Computed values

Hf₂Ti₂N₃ in C2/m, (0 0 1) slab, thickness t = 5.1 Å | optB88-vdW | calculated band gap 0.00 eV
Cs₂ThCl₆ in Fm3̄m, (1 1 1) slab, thickness t = 18.5 Å | r2SCAN | calculated band gap 5.35 eV